{"compound": "Al1 Co1 Cu1 Ti1", "space_group": "F-43m, No. 216", "method": "DFT (PBEsol)", "theoretical energy gap [eV]": 0.0}
{"compound": "B1 Cr1", "space_group": "Cmcm, No. 63", "method": "LDA (VWN)", "theoretical energy gap [eV]": 0.0, "experimental value": "band gap = 0 eV (orthorhombic, Bf type, metallic, no gap)"}
{"compound": "Al1 As2 Ga3 N2", "space_group": "Cmm2, No. 35", "method": "HISS", "theoretical energy gap [eV]": 0.0}
{"compound": "Al1 B1 Se4 Zn1", "space_group": "I-4, No. 82", "system": "on the lattice of ZnAlBS4", "method": "hybrid DFT (HSE06)", "theoretical energy gap [eV]": 3.4}
{"compound": "Ti2AlN MAX phase", "system": "+2.25% shear strain between [0001] and [11-20]", "method": "HSE12s", "theoretical energy gap [eV]": 0.0, "experimental value": "unstrained Ti2AlN (MAX phase, P63/mmc): band gap = 0 eV (a metal, no gap)"}
{"compound": "Sn2Ge2Se3Te", "space_group": "Pm", "system": "+3% uniaxial strain along [010]", "method": "rVV10", "theoretical energy gap [eV]": 0.6}
{"compound": "Bi1 Cs1 Li4 Rb1 Sb1", "space_group": "Pmm2, No. 25", "system": "at 2 GPa", "method": "evGW@r2SCAN", "theoretical energy gap [eV]": 1.9}
{"compound": "Hg1 S2 Zn1", "space_group": "I-42d, No. 122", "system": "at 4.5 GPa", "method": "DFT-LDA", "theoretical energy gap [eV]": 0.7}